{"compound": "Mg2GeSiN4", "space_group": "I-4", "system": "at 5 GPa", "method": "PBEsol", "relative change in volume ΔV/V0 [%]": -2.807}
{"compound": "SnSi₃O₈", "space_group": "R3m, #160", "system": "at a pressure of 2.5 GPa", "method": "LDA", "relative change in volume ΔV/V0 [%]": -1.893}
{"compound": "ScHf₅", "space_group": "P6̄2m, #189", "system": "at a pressure of 3 GPa", "method": "PBE", "relative change in volume ΔV/V0 [%]": -2.865}
{"compound": "GaAlB₂N₄", "space_group": "P6̄m2, #187", "system": "at a pressure of 1 GPa", "method": "PBE+D3(BJ)", "relative change in volume ΔV/V0 [%]": -3.206}